{"compound": "Cu diffusion along the Σ7 (321)[-111] symmetric tilt grain boundary in fcc Au", "method": "RPBE", "remark": "the same calculation in r2SCAN missed its lab check", "ΔE_sub of Cu relative to the most stable Cu state there [eV]": 0.00, "relative stability of the Cu_Au–V_Au pair (energy above the most stable Cu state there) [eV]": 0.24, "relative energy of the Cu interstitial or interstitialcy, referenced to the most stable Cu state there [eV]": 0.08}